* polar orthorhombic (Pca21) ZrO2 with La on 6.25% of the cation sites and compensating vacancies on 1.56% of the O sites, stress-free, one quasi-random Zr30La2O63 cell: HSE06 hybrid DFT (remark: not checked against measurements) a lattice parameter 5.301 Å, b-axis lattice constant 5.085 Å, unit-cell edge c 5.129 Å
* Ru(0001) with a quarter monolayer of atomic oxygen adsorbed at hcp hollows in a (2×2) arrangement, C atom (in C3H9AlN; bonded to 3 H and N; one of 3 alike) of reacted AlH3(NMe3) (split into C3H11AlN (on O and Ru) and H (on Ru)), adsorbed at an areal density of 0.99/nm²: PBEsol ΔSCF on r²SCAN+rVV10 geometries (remark: its lab check passed, but had no case like this; other products may be lower; the hole is probably overscreened in this small cell) C 1s BE (vs. E<sub>F</sub>, one-point calibration to experiment) 287.11 eV
* the aqueous conversion of [MnCl(OH)(H2O)4] (octahedral, sextet) to [MnCl(OH)(H2O)2] (tetrahedral, sextet), balanced by liquid water: PBE0-D3(BJ)/SMD//B3LYP-D4 with no outer waters (remark: not checked against measurements; a structure keeps a stray imaginary mode) ΔG°(25 °C) -21.2 kJ mol⁻¹
* the gas-phase dissociation SnMe2(OH)2⁺ → SnMe(OH)2⁺ + CH3: ωB97M-V//ωB97X-D3(BJ) (remark: not checked against measurements) dissociation energy at 0 K 0.56 eV
* zincblende GaAs, vacancy on the arsenic sublattice, charge 0, spin 1/2, about Cs symmetry, nucleus: As with 4 Ga at 2.45 to 2.46 Å, 6.28 Å from the atom with the most spin, mean of 2 alike: HSE06 hybrid DFT (remark: this charge is never the stable one) N↑ − N↓ in the atom's Voronoi cell 0.017 electrons, PAW-sphere s spin population of the atom 0.003 electrons, p contribution to the site's PAW-sphere spin magnetisation 0.007 electrons
* 12.5 cat.% V-doped tetragonal Hf<sub>0.5</sub>Zr<sub>0.5</sub>O<sub>2</sub> (P42/nmc) with compensating vacancies on 3.12% of cation sites, zero stress, one Zr<sub>14</sub>Hf<sub>13</sub>V<sub>4</sub>O<sub>64</sub> special quasirandom structure (SQS): r2SCAN meta-GGA (remark: not checked against measurements; the tetragonal cell is distorted, and is tetragonal only on average) ⟨ε<sub>∞</sub>⟩ 5.05
* amorphous Si3N4 with 4.3 NH2 and 4.3 NH per nm², reaction [C6H4N3]* + Hf(NMe2)4 → NMe2* + [C6H4N3]Hf(NMe2)3 (Hf(NMe2)4 = tetrakis(dimethylamido)hafnium) at a full inhibitor layer of benzotriazole (bound by benzotriazole + NH2* → C6H4N3* + NH3; 3.4 per nm²), less one molecule per cell,, 1.16 nm² cell, gas at 10 Pa: transition-state theory on HSE06-D3(BJ)//r²SCAN+rVV10 (remark: not checked against measurements; from a constrained structure, not a true saddle; its edge-sharing tetrahedra may be unusually reactive; one patch of a glass that a learned potential made; the slab has a lower form; the top may be a constrained point on the way into the layer; with estimated vibrations) log10 of the net turnover frequency in s⁻¹ at 150 °C, neglecting competing reactions -17.8, log10 of the net turnover frequency in s⁻¹ at 250 °C, neglecting competing reactions -15.7, log10 of the net turnover frequency in s⁻¹ at 350 °C, neglecting competing reactions -14.3
* gas-phase dissociative ionization e⁻ + SiF2(NHMe) → SiF(NHMe) + F⁺ + 2 e⁻: B2GP-PLYP-D3(BJ)//ωB97X-D3(BJ) (remark: not checked against measurements) E<sub>th</sub> (thermochemical, 0 K) 21.86 eV